Calculated properties

With DFT-r2SCAN, we obtain for H at an interstitial site in amorphous InGaZnO$_{4}$ formed by cooling at 3 K/ps (-1 charge state, H–In and H–Zn bond lengths 1.90 and 1.92 Å, shortest H···O distance 2.67 Å) (remark: a learned potential made the glass; this method's wavenumbers just missed their lab check) a highest harmonic wavenumber of H of 1246 cm-1 and a Bader charge of H of -0.46 e.